{"compound": "La₅Y₃Sb₈", "space_group": "R3̄m", "method": "r²SCAN+rVV10", "minimum Y–Sb interatomic distance [Å]": 3.14, "minimum La–Sb interatomic distance [Å]": 3.20}
{"compound": "Ba₁₀N₅Cl₄F", "space_group": "R3̄m", "method": "r²SCAN+rVV10", "minimum Ba–N interatomic distance [Å]": 2.77, "minimum Ba–F interatomic distance [Å]": 2.91, "minimum Ba–Cl interatomic distance [Å]": 3.30}
{"compound": "NaCaSb", "space_group": "P6̄2m", "method": "r²SCAN+rVV10", "minimum Na–Sb interatomic distance [Å]": 3.04, "minimum Ca–Sb interatomic distance [Å]": 3.31}
{"compound": "Sr₈AuIn₂", "space_group": "C2/m", "method": "r2SCAN", "minimum Sr–Au interatomic distance [Å]": 3.32, "minimum Sr–In interatomic distance [Å]": 3.39}
{"compound": "Ba₄CuZn", "space_group": "P4/mmm", "method": "r²SCAN+rVV10", "minimum Ba–Cu interatomic distance [Å]": 3.39, "minimum Ba–Zn interatomic distance [Å]": 3.44}
{"compound": "CsNbSeS₂", "space_group": "P1̄", "method": "r²SCAN+rVV10", "minimum Nb–S interatomic distance [Å]": 2.33, "nearest-neighbour Se–Se distance [Å]": 2.45, "minimum Cs–S interatomic distance [Å]": 3.48}
{"compound": "Y₄IrIn", "space_group": "F4̄3m", "method": "r2SCAN", "minimum Y–Ir interatomic distance [Å]": 2.81, "nearest-neighbour In–In distance [Å]": 3.21, "minimum Y–In interatomic distance [Å]": 3.25}
{"compound": "Ni₃Cr(PO₄)₄", "space_group": "Pm", "method": "r²SCAN+U", "minimum P–O interatomic distance [Å]": 1.50, "minimum Cr–O interatomic distance [Å]": 1.90, "minimum Ni–O interatomic distance [Å]": 1.90}